{"formula": "hexagonal As2Hf3Ru3Sn", "sg": "P-62m", "xc": "r²SCAN", "K0 [GPa]": 193}